Computed values

Q: What does DFT (PBEsol) give for MgPb2Si2O7 (space group #113) (on the lattice of Ca2MgSi2O7)?
A: The elastic constant C33 is 163.6 GPa, the elastic constant C44 is 47.90 GPa, the Poisson's ratio (Hill average) is 0.333, the longitudinal speed of sound in a polycrystal is 4.943 km/s, the transverse speed of sound in a polycrystal is 2.476 km/s and the elastic Debye temperature is 354.4 K.

Measurements on CoCr0.25Ga0.75 (alloy) find a saturation moment per atom of 0.35 μB (0 K, quenched, bulk magnetic measurements).
Q: What does HISS give for Ga3Co4Cr (space group #123)?
A: The net magnetic moment is 0.94 μB per atom.

Task: estimate the hybrid DFT (HSE06) result for Pt3Zn3Rh2 (space group #21) (remark: doubtful: it includes the strain energy of another functional's geometry).
Answer: formation energy -0.39 eV per atom

Task: estimate the rVV10 result for C5H5Cl3Hf (space group #11) (at 1.5 GPa).
Answer: calculated band gap 3.43 eV

Q: What does AK13 give for Li2SiSe3 (space group Cc) (remark: doubtful)?
A: The mean electron effective mass is 2.33 electron masses.

Q: What does DFT (r2SCAN) give for Bi2SbS4 (space group Imma) (+2% uniaxial strain along [100])?
A: The longest distance from Bi to its first shell of neighbours is 2.893 Å.

Q: What does optB88-vdW+U give for T′-lanthanum copper oxide (+0.8% biaxial strain in the (100) plane)?
A: The density of states within about 0.2 eV of the Fermi level is 0.213 states/eV per atom.

Task: estimate the vdW-DF-cx result for Ga2ZnMgBa (space group #22).
Answer: calculated band gap 0.00 eV

In experiments on unstrained HgSe (zinc blende, F-43m), the hole mass is 0.78 m_e.
Q: What does optB88-vdW give for cinnabar-type mercury(II) selenide (+3.6% shear strain between [11-20] and [1-100])?
A: The hole mass (harmonic mean over directions) is 0.896 m_e.

Q: What does DFT (r2SCAN) give for PbIn2HgI3Cl (space group #2) (P1 order with 47% unlike pairs)?
A: The hole mass (harmonic mean over directions) is 0.417 m_e and the energy relative to the Cm order with 42% unlike pairs is 11.37 meV/atom.

Task: estimate the DFT (PBEsol) result for ErAgS2 (space group I41md).
Answer: lattice constant a 5.326 Å, lattice constant c 11.48 Å, density 6.920 g/cm³ and mean distance to the nearest neighbour 2.666 Å

Task: estimate the DFT (r2SCAN) result for PuSi3 (space group P4/mmm).
Answer: elastic constant C33 205.6 GPa, elastic constant C44 91.33 GPa, highest zone-centre vibration of the computed cell 302.8 cm⁻¹, largest spin moment on one atom 4.799 μB, Poisson's ratio (Hill average) 0.177 and longitudinal speed of sound in a polycrystal 5.025 km/s

Q: What does DFT (r2SCAN) give for ordered In0.75Ga0.25As (space group #139) (+0.8% biaxial strain in the (001) plane)?
A: The strain normal to the (001) plane is -0.325 %.

Q: What does DFT (PBEsol) give for Pb2MgS2Se (space group #107)?
A: The mean electron effective mass is 0.17 electron masses.

Q: What does r2SCAN+D3(BJ) give for C2N4O4Te3 (space group #15)?
A: The calculated band gap is 0.71 eV.

Q: What does HSEsol give for Pt2NiCo (space group #2)?
A: The density of states within about 0.2 eV of the Fermi level is 0.266 states/eV per atom, the spin polarisation near the Fermi level is -10.40 % and the largest spin moment on one atom is 2.306 μB.